First-principles data

* InAs1−xSbx (x = 0.0625)–AlAs1−xSbx (x = 0.875) heterointerface, pseudomorphic on InAs(001): HSE06+SOC ΔEc (AlAs0.125Sb0.875 relative to InAs0.9375Sb0.0625) 1.350 eV, ΔEv (InAs0.9375Sb0.0625 relative to AlAs0.125Sb0.875) -0.065 eV, computed energy gap of InAs0.9375Sb0.0625 0.212 eV, computed energy gap of AlAs0.125Sb0.875 1.497 eV